Simulation summary

| Compound | System | Functional | Remark | Result |
|---|---|---|---|---|
| vacancy-compensated Gd-doped Pca2₁ Hf0.5Zr0.5O2, Gd on 12.5% of cation sites and vacancies on 3.12% of O sites | (001) film with εxx = εyy = -2% in the film plane, one quasirandom Hf14Zr14Gd4O62 supercell, monodomain, index 1 for the long axis, index 3 for the polarization direction relative to fluorite | r²SCAN | not checked against measurements | substrate-clamped piezoelectric constant d33,f in the out-of-plane direction -0.58 pm/V |
| w-ZnO:Ca with Ca at 8.33% of cation sites | single-domain (0001) epitaxial film, 0% biaxial strain, alloy modeled by one Zn44Ca4O48 SQS | LDA | the same calculation in r2SCAN+rVV10 missed its lab check | substrate-clamped piezoelectric constant d33,f in the out-of-plane direction 7.35 pm/V |
| w-Al0.75Sc0.25N:Ga with Ga at 8.33% of cation sites | single-domain (0001) epitaxial film, -2% biaxial strain, alloy modeled by one Al32Sc12Ga4N48 SQS | r2SCAN+rVV10 | this method missed its lab check | substrate-clamped piezoelectric constant d33,f in the out-of-plane direction 5.04 pm/V |
| w-Al0.75Sc0.25N:Y with Y at 16.7% of cation sites | single-domain (0001) epitaxial film, -2% biaxial strain, alloy modeled by one Al28Sc12Y8N48 SQS | r2SCAN+rVV10 | this method missed its lab check | substrate-clamped piezoelectric constant d33,f in the out-of-plane direction 8.83 pm/V |
| wurtzite Al0.75Sc0.25N with B on 8.33% of the cation sites | (0001) film at 0% biaxial strain, one quasi-random Al32Sc12B4N48 cell, single domain | r2SCAN+rVV10 | this method missed its lab check | substrate-clamped piezoelectric constant d33,f in the out-of-plane direction 9.18 pm/V |
| w-AlN:La with La at 8.33% of cation sites | single-domain (0001) epitaxial film, +3% biaxial strain, alloy modeled by one Al44La4N48 SQS | LDA | the same calculation in r2SCAN+rVV10 missed its lab check | substrate-clamped piezoelectric constant d33,f in the out-of-plane direction 9.64 pm/V |
| magnesium- and tantalum-codoped wurtzite AlN, with 25% and 12.5% of cation sites occupied, respectively | single-domain (0001) epitaxial film, -1% biaxial strain, alloy modeled by one Al30Mg12Ta6N48 SQS | r²SCAN | the same calculation in r2SCAN+rVV10 missed its lab check | substrate-clamped piezoelectric constant d33,f in the out-of-plane direction 6.39 pm/V |
| Hf0.5Zr0.5O2 (Pca2₁) doped with Ce at 12.5% of the cation sublattice | (001) film with εxx = εyy = 0% in the film plane, one quasirandom Hf14Zr14Ce4O64 supercell, monodomain, index 1 for the long axis, index 3 for the polarization direction relative to fluorite | r2SCAN+rVV10 | not checked against measurements | substrate-clamped piezoelectric constant d33,f in the out-of-plane direction -4.39 pm/V |
| vacancy-compensated Ba-doped Pca2₁ ZrO2, Ba on 3.12% of cation sites and vacancies on 1.56% of O sites | (001) film with εxx = εyy = +1% in the film plane, one quasirandom Zr31BaO63 supercell, monodomain, index 1 for the long axis, index 3 for the polarization direction relative to fluorite | r2SCAN+rVV10 | not checked against measurements | substrate-clamped piezoelectric constant d33,f in the out-of-plane direction -5.60 pm/V |
| w-Al0.67Sc0.33N:Ga with Ga at 16.7% of cation sites | single-domain (0001) epitaxial film, -1% biaxial strain, alloy modeled by one Al24Sc16Ga8N48 SQS | r2SCAN+rVV10 | this method missed its lab check | substrate-clamped piezoelectric constant d33,f in the out-of-plane direction 8.14 pm/V |
| Hf0.5Zr0.5O2 (Pca2₁) doped with Ce at 6.25% of the cation sublattice | (111) film with εxx = εyy = +2% in the film plane, one quasirandom Hf15Zr15Ce2O64 supercell, monodomain, index 1 for the long axis, index 3 for the polarization direction relative to fluorite | r²SCAN | not checked against measurements | substrate-clamped piezoelectric constant d33,f in the out-of-plane direction -2.00 pm/V |
| orthorhombic Pca2₁ Hf0.5Zr0.5O2 | (111) film with εxx = εyy = +3% in the film plane, one quasirandom Hf16Zr16O64 supercell, monodomain, index 1 for the long axis, index 3 for the polarization direction relative to fluorite | r²SCAN | not checked against measurements | substrate-clamped piezoelectric constant d33,f in the out-of-plane direction -0.43 pm/V |
| vacancy-compensated Sr-doped Pca2₁ HfO2, Sr on 3.12% of cation sites and vacancies on 1.56% of O sites | (111) film with εxx = εyy = 0% in the film plane, one quasirandom Hf31SrO63 supercell, monodomain, index 1 for the long axis, index 3 for the polarization direction relative to fluorite | r²SCAN | not checked against measurements | substrate-clamped piezoelectric constant d33,f in the out-of-plane direction -2.57 pm/V |
| vacancy-compensated Sr-doped Pca2₁ ZrO2, Sr on 3.12% of cation sites and vacancies on 1.56% of O sites | (111) film with εxx = εyy = +2% in the film plane, one quasirandom Zr31SrO63 supercell, monodomain, index 1 for the long axis, index 3 for the polarization direction relative to fluorite | r²SCAN | not checked against measurements | substrate-clamped piezoelectric constant d33,f in the out-of-plane direction -1.07 pm/V |
| polar orthorhombic (space group No. 29, Pca2_1) Hf0.5Zr0.5O2 containing W on 12.5% of cation sites and compensating cation-site vacancies on 6.25% of cation sites | no applied stress, random alloy modelled by one Zr14Hf12W4O64 SQS, single-domain, axis convention: 1 the longest axis, 3 parallel to P on the fluorite-referenced branch | PBEsol | not checked against measurements; the polar phase is strongly distorted; functionals disagree widely | d33,f piezo coefficient of a clamped thin film (c-axis direction) -3.31 pm/V |
| vacancy-compensated Mg-doped Pca2₁ ZrO2, Mg on 3.12% of cation sites and vacancies on 1.56% of O sites | (001) film with εxx = εyy = -1% in the film plane, one quasirandom Zr31MgO63 supercell, monodomain, index 1 for the long axis, index 3 for the polarization direction relative to fluorite | LDA | not checked against measurements | substrate-clamped piezoelectric constant d33,f in the out-of-plane direction -3.30 pm/V |